First-principles data

1. reaction in which HF₂⁻ cleaves the Ti–N bond of Ti(OH)₃-NHTi(OH)₃, a model fragment of an oxidised titanium nitride surface, in an aqueous medium, 3 additional explicit water molecules, 1 M etchant, pathway in which the metal first binds the incoming group: ωB97M-V/SMD//B3LYP-D4 (remark: this method missed its lab check; the metal has fewer neighbors than in many solids, so may react far more easily than its film; the metal may hold too few waters; ωB97M-V's barriers on metals are below measured ones; forms with a further bridge, which can be much lower, were left out) ΔE‡_elec(gas) contribution to ΔG‡ (25 °C) -26.1 kJ mol⁻¹, continuum solvation contribution to ΔG‡ at 25 °C 75.9 kJ mol⁻¹, contribution of the zero-point energy change to the free energy of activation at 25 °C -9.7 kJ mol⁻¹, ΔH_therm contribution to ΔG‡(25 °C) 0.1 kJ mol⁻¹, entropy correction (-TΔS) to the Gibbs activation energy at 25 °C -1.8 kJ mol⁻¹
2. the reaction cyclo[CH2CH2CH2CHCH]* → cyclo[CH2CH2CHCHCH]* + H* on Si-terminated NiSi2(111): rev-vdW-DF2 (remark: not checked against measurements) ΔE_rxn (species adsorbed separately) 0.21 eV
3. N₂H₄* → 2 NH₂* on Cl-precovered Rh(111) (6.0 Cl/nm²), supercell area of 1.01 nm²: rev-vdW-DF2 (remark: not checked against measurements) ΔE_rxn (species adsorbed separately) -0.59 eV
4. Zn_Mo in free-standing monolayer 2H-MoS₂: rev-vdW-DF2 (remark: such values missed their lab check) (0/+1) donor level above the valence band 0.10 eV, (0/+1) donor level below the conduction band 1.63 eV, ε(+1/0) vs. vacuum -6.06 eV, (-1/0) acceptor level above the valence band 1.01 eV, (-1/0) acceptor level below the conduction band 0.71 eV, ε(0/-1) vs. vacuum -5.15 eV
5. the reaction MoO(C2H4)F3* → MoOF3* + C2H4* on Mo(110): r2SCAN+rVV10//rev-vdW-DF2 (remark: this method puts whole depositions too far uphill) ΔE_rxn (species adsorbed separately) -0.45 eV
6. the reaction SiFCH3* → SiCH3* + F* on Si-terminated tetragonal WSi2(112): optB88-vdW//rev-vdW-DF2 (remark: the same calculation in rev-vdW-DF2 missed its lab check; the surface itself rearranges) activation energy (Ea) relative to the adsorbed reactant state 0.71 eV
7. unsupported (111) thin film of fluorite-structured CeO₂ (Fm-3m) with 8 cation layers, unpassivated: PBEsol on r2SCAN+rVV10 geometries (remark: not checked against measurements) surface energy γ (mean of both faces) 0.83 J/m^2, energy relative to the bulk cubic (fluorite, Fm-3m) phase 164.5 meV per cation, magnitude of the vacuum potential step across the slab 0.00 eV
8. a free-standing (001) film of 6 cation layers cut from β (C2/m) Ga2O3, indexed on a 12.2 × 3.0 × 5.8 Å cell, 2×1 cell, with 2 × (O replaced by 2 F) on each face per 37 Å² cell: r2SCAN+rVV10 (remark: not checked against measurements) avg. bond length of surface F (bound to 1 cation) 1.73 Å, ⟨q_Bader⟩ for surface F coordinated by 1 cation -0.69 e, mean cation–F bond length for 2-coordinate F at the surface 1.92 Å, mean Bader charge of 2-coordinate fluorine at the surface -0.73 e, mean cation–O bond length for 3-coordinate O at the surface 1.87 Å, mean Bader charge of 3-coordinate oxygen at the surface -1.28 e
9. alpha-Al₂O₃ (space group R3̄c, #167), P dopant on an Al site (PAl), spin-polarized, total moment 0 μB at charge state +2 and 1 μB at charge state +1: r²SCAN (remark: one charge is never the lowest (negative U); such barriers missed their lab check, and real ones can be far lower) classical hole capture barrier at charge +1 from the configuration coordinate diagram 0.48 eV
10. gaseous AlCl3(NHMe2), name: trichloro(dimethylamine)aluminium: ωB97X-D3(BJ) centre-to-ligand Al–Cl distance 2.114 Å, R_Al–N 1.987 Å, minimum Cl-Al-Cl angle 114 °, widest Cl–Al–Cl angle 116 °, smallest Cl–Al–N bond angle 102 °, widest angle at aluminum between Al–Cl and Al–N bonds 103 °
11. α-cristobalite SiO₂(101) with single silanols (one OH per surface Si) at 4.9 per nm², reaction O-Hf(NEtMe)3* + H2O2 → O-Hf(NEtMe)2(OOH)* + HNEtMe (co-reactant's ligand exchange; following O-H* + Hf(NEtMe)4 → O-Hf(NEtMe)3* + HNEtMe; the grafted Hf is bonded to one O and one OH of the surface), 1.63 nm² supercell: r2SCAN+rVV10 zero-point vibrational contribution to the activation energy out of the adsorbed precursor state -0.08 eV, zero-point energy correction to the transition-state energy relative to the separated reactants -0.05 eV, ZPE correction to the adsorption energy of the unreacted adsorbed state 0.03 eV, ΔZPE of reaction (separated reactants → separated products) 0.08 eV
12. CH₃CH₂NHCH₃* dissociation to CH₃NHCH₂CH₂* + H* at the (111) surface of nickel: harmonic transition-state theory on r2SCAN+rVV10//rev-vdW-DF2 (remark: the same calculation in rev-vdW-DF2 missed its lab check on barriers) 200 °C forward rate constant, log10(k/s⁻¹) 6.4, 300 °C forward rate constant, log10(k/s⁻¹) 7.5, 400 °C forward rate constant, log10(k/s⁻¹) 8.3, log10 of the reverse rate constant in s⁻¹ at 300 °C, per site at unit coverages 7.4, common logarithm of the reaction probability per molecule striking the surface from the gas at 300 °C 0.0
13. oxygen-vacancy–hydrogen complex near the interface of an amorphous Al₂O₃ film on amorphous InGaZnO₄, a-Al₂O₃ side of interface 1, d = 1.2 Å: r²SCAN (remark: one site in one model; includes a wider rearrangement of the stack; a lower structure may be missing; the passivant doesn't stay bonded at the defect; not checked against measurements) H binding energy relative to interstitial H 5.2 Å into a-Al₂O₃, positive if bound, EF at the VBM of a-InGaZnO₄ 0.33 eV, H dissociation energy to interstitial H 5.2 Å into a-Al₂O₃, EF at the CBM of a-InGaZnO₄ 0.33 eV
14. clean GaN (112̄0), reaction Mg(C5H5)2(g) → MgC5H5* + C5H5* (dissociative adsorption; MgC5H5 goes to the Ga atom and C5H5 to the N atom) at two bonded surface atoms (bare Ga and bare N), 1.14 nm² supercell: r2SCAN+rVV10 (remark: this method missed its lab check on barriers; a higher saddle may lie on the way; a lower path may exist; crowded by its periodic images; one fragment hasn't reached its own site; the saddle covers only a later part of the step; the saddle covers only part of the step) reaction barrier referenced to the starting point of the path 1.24 eV, transition-state energy relative to the separated reactants -0.47 eV, activation energy of the reverse reaction 0.83 eV, max(Ej − Ei) over all states i and later states j of the reaction path 1.24 eV
15. ε-HfH2 (space group I4/mmm), r2SCAN structure: r2SCAN+SOC average carrier speed at the Fermi level 5.70 ×10⁵ m/s
16. bare Si0.5Ge0.5(100), with buckled dimers (p(2×2)), surface Si atom (bonded to 3 Ge, and to C of the adsorbate; 0.4 Å below the adsorbate-free surface's top heavy atom) beside reacted AlEt3 (split into C4H10Al (on Ge) and C2H5 (on Si)), coverage 0.82 per nm²: PBEsol ΔSCF on r2SCAN+rVV10 geometries (remark: its lab check passed, but had no case like this; one random arrangement of the alloy; other products may be lower) Si 2p3/2 core-level binding energy (CLBE, from the surface's pre-adsorption vacuum level, aligned to one measured peak) 104.28 eV, Si 2p3/2 binding energy shift relative to the substrate peak -0.02 eV
17. Al/Ir-terminated IrAl(110) with adsorbed Ir(PF₃)₃: optB88-vdW//rev-vdW-DF2 (remark: the same calculation in rev-vdW-DF2 missed its lab check) formation energy relative to Ir(s), HF(g), PH₃(g) and H₂(g) -8.11 eV
18. Nb (space group Im-3m), free-standing 1.41 nm thick (110) film, 6 atomic layers, 300 K, current along [001]: PBEsol + non-self-consistent spin-orbit coupling on rescaled r2SCAN geometries (remark: not checked against measurements) ballistic conductance per width G/W at -0.2 eV relative to the Fermi level 33.9 G₀/nm, ballistic conductance per width G/W at -0.1 eV relative to the Fermi level 32.4 G₀/nm, ballistic conductance per width G/W at +0.1 eV relative to the Fermi level 28.5 G₀/nm, ballistic conductance per width G/W at +0.2 eV relative to the Fermi level 26.1 G₀/nm
19. monoclinic InAl₇N₈ (space group Cm, #8), Cr interstitial (Crᵢ), ordered alloy: HSE06 (remark: a lower state may be missing; a further charge may be stable; this method missed its lab check) highest stable charge state 3 e, lowest stable defect charge state 0.00 e
20. reaction Nb(CH3O)5(g) + 2 SiH3N(CH3)2(g) → NbSi2(s) + 2 CH3NCH2(g) + 5 CO(g) + 23/2 H2(g): ωB97M-V with measured sublimation enthalpies and rev-vdW-DF2's formation energy of the solid (remark: this method missed its lab check) 298 K reaction enthalpy 8.55 eV
21. bare W(110), reaction Mo(NtBu)2(NMe2)2 → Mo(NtBu)(NMe2)2* + NtBu* (Mo(NtBu)2(NMe2)2 = bis(tert-butylimido)bis(dimethylamido)molybdenum) at a full inhibitor layer of butanal (bound by butanal → C4H7O* + ½ H2; 4.0 per nm²), 1.48 nm² cell: r2SCAN+rVV10 (remark: not checked against measurements; from a constrained structure, not a true saddle; its electronic state is in doubt) transition-state energy relative to the separated reactants 6.02 eV, transition-state energy relative to the adsorbed state 6.75 eV, ΔETS = ETS(with inhibitor) − ETS(without inhibitor), best site on each surface 11.20 eV
22. C₂H₂* → CHC* + H* on the Al-terminated Al₃Ta(110) surface: optB88-vdW//rev-vdW-DF2 (remark: the same calculation in rev-vdW-DF2 missed its lab check) activation energy (Ea) relative to the adsorbed reactant state 1.28 eV, apparent activation barrier, referenced to the gas-phase reactant -0.47 eV
23. Si–N bond cleavage by aqueous OH⁻ in the silicon nitride cluster model Si(NH₂)₂F-NHSiH₃, no further explicit waters, etchant at 1 mol/L, associative path: ωB97M-V/SMD//B3LYP-D4 (remark: this method missed its lab check; with so few waters the separated reactants lie too high, so the etchant seems too reactive; ωB97M-V's Si-N barriers are far below those from measured etch rates) ΔE‡_elec(gas) contribution to ΔG‡ (25 °C) 78.9 kJ mol⁻¹, continuum solvation contribution to ΔG‡ at 25 °C 6.9 kJ mol⁻¹, contribution of the zero-point energy change to the free energy of activation at 25 °C -9.9 kJ mol⁻¹, ΔH_therm contribution to ΔG‡(25 °C) 0.2 kJ mol⁻¹, entropy correction (-TΔS) to the Gibbs activation energy at 25 °C -2.7 kJ mol⁻¹
24. beta-Si₃N₄ (space group P6₃/m, #176), N vacancy next to a B dopant on a Si site (VN–BSi), q = -1, S = 1/2, 3-fold coordinated N site with a mean Si–N distance of 1.73 Å, approximate Cs symmetry: HSE06 (remark: this charge is never the stable one) N↑ − N↓ summed over all B atoms 0.01 electrons, N↑ − N↓ summed over all N atoms 0.28 electrons, N↑ − N↓ summed over all Si atoms 0.70 electrons
25. CF₂ adsorbed on freestanding monolayer h-BN, intact molecule, surface coverage 0.74 nm^-2: r2SCAN+rVV10 Bader net charge on the adsorbed molecule or its fragments -0.03 e, vacuum level shift ΔE_vac due to adsorption 0.04 eV
26. Ru substituting for Pt in free-standing monolayer 1T-PtS₂: rev-vdW-DF2 (remark: not checked against measurements) formation energy when neutral (from hcp Ru and fcc Pt) 1.18 eV
27. amorphous In-Zn oxide (In:Zn = 2:1), O atom (bonded to 3 In; 3.21 Å from the defect) at interstitial H (charge +1; as a hydroxyl; nearest metals Zn at 2.3 Å, In at 2.6 Å, In at 2.7 Å, In at 2.8 Å and In at 2.8 Å): HSE06 on r2SCAN geometries (remark: such values missed their lab check; a learned potential made the glass; the sign means little, as η is near 1) nuclear quadrupole coupling constant C_Q of ¹⁷O -4.83 MHz
28. free-standing (101) slab of tetragonal (P42/nmc) HfO₂ with 5 cation layers, orientation given for a 3.6 × 3.6 × 5.2 Å bulk cell, top and bottom each with 2 × (O exchanged for 2 F) per 45 Å²: r2SCAN+rVV10 (remark: not checked against measurements; it may have no barrier to the lower form; only metastable) bulk-referenced out-of-plane strain between cation planes 1 and 2 (labeled from the surface, two-face average) 3.1 %, bulk-referenced out-of-plane strain between cation planes 2 and 3 (labeled from the surface, two-face average) 1.6 %
29. hydroxylated (1̄11) surface of monoclinic ZrO₂, with 4.5 bridging OH groups per nm², reaction O-H* + Ru(EtCp)2 → O-Ru(EtCp)* + EtCpH (Ru(EtCp)2 = bis(ethylcyclopentadienyl)ruthenium), 1.33 nm² periodic slab, gas held at 10 Pa: transition-state theory on r2SCAN+rVV10 (remark: this method missed its lab check on sticking probabilities; an upper limit) log10 of the net rate per site in s⁻¹ at 150 °C, for this reaction in the absence of competing ones -11.5, log10 of the net rate per site in s⁻¹ at 250 °C, for this reaction in the absence of competing ones -9.7, log10 of the net rate per site in s⁻¹ at 350 °C, for this reaction in the absence of competing ones -8.4, log10 of the net rate per site in s⁻¹ at 450 °C, for this reaction in the absence of competing ones -7.5
30. gaseous Si(CF3)3⁺, singlet, rearranged, cation of: tris(trifluoromethyl)silicon: ωB97X-D3(BJ) distance between the closest pair of silicon and carbon atoms 1.929 Å
31. a free-standing (111) film of 4 cation layers cut from polar orthorhombic (Pca21) Hf0.5Zr0.5O2, polar axis c, Hf and Zr in alternate planes, with 1 × (OH⁻ added on the positive face and H⁺ added on the negative face) per 45 Å² cell: r2SCAN+rVV10 (remark: not checked against measurements) cation layer 1 effective coordination number (layers numbered from the +P face) 6.0, cation layer 2 effective coordination number (layers numbered from the +P face) 6.7, cation layer 3 effective coordination number (layers numbered from the +P face) 6.8, cation layer 4 effective coordination number (layers numbered from the +P face) 5.9
32. InGaZnO₄ with an amorphous structure, O atom (neighbours Ga at 1.91 Å (which has 4 O), Ga at 1.94 Å (4 O), In at 2.20 Å (5 O), Zn at 2.24 Å (4 O); 3.59 Å from the defect) at an O vacancy (charge 0; the missing O was bonded to 1 In, 1 Ga and 2 Zn; nearest metals Ga at 1.7 Å, Zn at 1.8 Å, Zn at 2.3 Å, In at 2.4 Å and Zn at 3.2 Å), broadened by 1 eV, energy scale aligned to the experimental peak of ZnO: r2SCAN with a full core hole (remark: such values missed their lab check; a learned potential made the glass) O K-edge XANES onset energy at σ = 0.25 Mb 532.79 eV, O K-edge XAS intensity-weighted average energy (IWAE, 528–548 eV) 538.43 eV, E_peak (O K-edge XAS, peak 1 of 3) 534.6 eV, position of the 2nd of 3 oxygen K-edge absorption peaks 538.4 eV, energy of the 3rd of 3 absorption maxima at the oxygen K edge 544.6 eV